DFT results

crystal	space group	system	functional	remark	net magnetization [Bohr magnetons per atom]
Ti3VO8	C222	-	r²SCAN	-	0.08
UHg2(11-20) slab	P6/mmm	10.1-Å-thick slab	MS-B86bl	-	1.11
Zr3VN4	Pm-3m	-	v2-sregTM	not the ground state	0.30
Zr5Fe4Co(110) slab	P4/mmm	4.4-Å-thick slab	PBEsol	-	0.36
MnFe3Co	-	(010) surface slab, approximately 8 Å thick, indexed in the unit cell of the ordered structure	HSE06	-	2.83
MnAu4Ag(101) slab	P4/mmm	12.5-Å-thick slab	BEEF-vdW	not the ground state	0.72
Ru3Ir3Co	R3m	(11-20) surface, 5.3 Å film	PBEsol	-	0.21
CaMnRhP2(100) slab	I-4m2	7.9-Å-thick slab	PBEsol	doubtful	0.11
Mg6MnGa2	-	(10-10) surface slab, around 14 Å in thickness, indices relative to the ordered structure's axes, outermost Ga exchanged for In	HSE12s	-	0.48
MnFe2Co3	Cmmm	-	LDA	-	1.89
Co3Ga2Al(110) slab	P4/mmm	4.0-Å-thick slab	r²SCAN+rVV10	-	0.69
Ni4Au2Ag3	C2/m	-	HISS	-	0.44
MnFe2Co	-	(11-20) surface slab, around 7 Å in thickness	PBEsol	doubtful	1.07
TaNb6Co6(10-11) slab	R-3m	4.2-Å-thick slab	PBEsol	-	0.23
Gd2CoAl4Ge2	I4/mmm	(100) surface, 6.2 Å film	PBEsol	-	1.59
CoCu3(010) slab	C2/m	3.7-Å-thick slab	WC	-	0.43
MnAu8Cu2	C2/m	-	HISS	-	0.41
Pt2Cu	-	(0001) surface slab, thickness ≈ 13 Å, Ni substituted for the outermost Pt	LDA	-	0.21
RhCo(110) slab	P4/mmm	9.2-Å-thick slab	HSE06	doubtful: the run may have ended in a false, metastable or unconverged electronic or spin state	1.68
Cu4Pd2Co8NiPt	I4/mmm	-	r²SCAN	-	1.07
Co2Pt2Ni3	Cm	-	r²SCAN	-	0.92
VMn5Ga4(110) slab	P4/mmm	4.0-Å-thick slab	LDA	doubtful	1.24
MnPd2O6	P-31m	two-dimensional structure, N = 2 layers	LDA	-	0.33
MnPt2Cu6(001) slab	C2/m	11.1-Å-thick slab	HSE06	not the ground state	0.51